Crystal & Method & Remark & Minimum energy thermochemically required for the reaction at 0 K [eV] \\
\hline
gas-phase dissociative electron attachment e⁻ + FeMe → Fe⁻ + CH3 & r2SCAN-D4//ωB97X-D3(BJ) & not checked against measurements & 1.64 \\